Task: estimate the binary-encounter-Bethe (BEB) theory on G0W0 levels//ωB97X-D3(BJ) result for gaseous CrOBr (name: bromooxochromium) (remark: not checked against measurements).
Answer: peak total electron-impact ionization cross section 9.18 Å² and electron energy at the peak of the ionization cross section 78 eV

Q: What does binary-encounter-Bethe (BEB) theory on G0W0 levels//ωB97X-D3(BJ) give for gaseous Si(allyl)Cl3 (name: (allyl)trichlorosilane) (remark: this method missed its lab check)?
A: The peak total electron-impact ionization cross section is 20.5 Å².